Calculated properties

compound  symmetry  theory  remark  result
Ca₂MgNpO₆  P2₁/c, monoclinic  HSE06  -  calculated minimum direct energy gap 4.09 eV
CsDy(C₂O₄)(SO₄)·H₂O  P2₁/c, monoclinic  HSE06  4f levels left out  calculated minimum direct energy gap 5.26 eV
Cs2MnTiTe4  Fddd  HSE06  -  calculated minimum direct energy gap 1.67 eV; calculated band gap with SOC 1.34 eV
CsGdH₈N₄  Cc, monoclinic  HSE06  -  calculated minimum direct energy gap 4.04 eV
AgO₈RbSe₂  C2/m, monoclinic  HSE06  -  calculated minimum direct energy gap 2.18 eV; calculated band gap with SOC 2.14 eV
CrLiO₈W₂  C2/c, monoclinic  HSE06  -  calculated minimum direct energy gap 3.92 eV; calculated band gap with SOC 3.77 eV
SnF2  Cc  r²SCAN+rVV10  -  calculated minimum direct energy gap 3.48 eV; calculated band gap with SOC 3.32 eV
Cr₂CsLuO₈  P3̄m1, trigonal  HSE06  -  calculated minimum direct energy gap 3.97 eV; calculated band gap with SOC 3.95 eV
CoCu₂O₇Sr₂Y  Fmmm, orthorhombic  HSE06  -  calculated minimum direct energy gap 2.94 eV
Ba2V2O7  P-1  HSE06  -  calculated minimum direct energy gap 4.50 eV; calculated band gap with SOC 4.47 eV
DyH₃  P3̄c1, trigonal  GW (G₀W₀@HSE06)  4f levels left out  calculated minimum direct energy gap 1.07 eV; Z factor at the valence band edge 0.80; quasi-particle pole strength at the conduction band bottom 0.82
K₂NpPbS₄  P2/m, monoclinic  HSE06  -  calculated minimum direct energy gap 1.89 eV
F₄MgSn  C2, monoclinic  HSE06  -  calculated minimum direct energy gap 4.49 eV; calculated band gap with SOC 4.42 eV; calculated direct gap E_g,dir with spin-orbit coupling included 4.46 eV
Pb2US4  Pbam  HSE06  -  calculated minimum direct energy gap 1.93 eV
AsCeO₂Y  I4mm, tetragonal  HSE06  -  calculated minimum direct energy gap 0.58 eV; calculated band gap with SOC 0.38 eV; calculated direct gap E_g,dir with spin-orbit coupling included 0.39 eV
CH₆N₂O₃  Pbcn, orthorhombic  HSE06  -  calculated minimum direct energy gap 6.96 eV; calculated band gap with SOC 6.71 eV